Calculated properties

According to r²SCAN+rVV10, Pt (100) on top of MgO (100) has a minimum interfacial distance of 2.16 Å and an interface dipole Δ of 1.92 eV.